First-principles data

NdRh2As2 (P4/nmm) by DFT-r2SCAN → atomic volume 18.1 Å³ per atom
Sr2Bi2Ti2OF2 (#139) by DFT-r2SCAN → atomic volume 20.4 Å³ per atom
NaReO4 (I41/a) by DFT-PBE → G 9 GPa, Young's modulus 24 GPa
K2P3 (Fmmm) by DD-r²SCANH → offset of the lowest direct gap above the band gap computed with DD-r²SCANH 0.00 eV
Li2HgO2 (#139) by DFT-r2SCAN → theoretical E_g 1.38 eV
NaBaPd (Cmcm), no spin by r²SCAN+rVV10 → formation energy -0.34 eV atom⁻¹
AmBO3 (#62) by r²SCAN+rVV10 → ρ_calc 8.75 g cm⁻³, energy relative to competing phases 18 meV per atom, cohesive energy per atom 6.57 eV atom⁻¹
Sr2ZrGeO6 (#225) by G₀W₀@r²SCAN, before the exciton → one-shot GW bandgap before subtracting the exciton binding energy 6.61 eV
MgBe2N2 (#164) by DFT-HSE06 → theoretical E_g 5.40 eV
NaBa2PuO6 (#225) by DFT-r2SCAN → net spin moment 0.00 Bohr magnetons per atom
LiNbIrGa (#216) by DFT-r2SCAN → formation energy -0.67 eV atom⁻¹
Na2CoO3 (#36) by DFT-r2SCAN → ρ_calc 3.03 g cm⁻³, energy relative to competing phases 17 meV per atom, cohesive energy per atom 4.02 eV atom⁻¹
BaCa2Bi2 (#164) by r²SCAN+rVV10 → atomic volume 40.1 Å³ per atom
CoFe5O8 (#216) by r²SCAN+U → net spin moment 0.93 Bohr magnetons per atom
ReSeS (#2) by vdW-DF3-opt2 → atomic volume 19.5 Å³ per atom
TiMnAs (#189) by DFT-r2SCAN → formation energy -0.73 eV atom⁻¹